DFT (LDA) gives CsCl-type cobalt monosilicide ((001) in-plane biaxial strain of -1.5%) a net magnetic moment μ of 0.2 μB per atom. SevenNet-0 (machine-learned potential) gives tetragonal Mn2PtNiN [P4/mmm] (at 10 GPa) a C44 of 52.18 GPa, a Poisson's ratio from the Hill-averaged bulk and shear moduli of 0.333, an aggregate compressional wave velocity VP of 4.758 km s⁻¹, a vt (polycrystal) of 2.381 km s⁻¹ and a Debye temperature derived from elastic moduli of 361.5 K.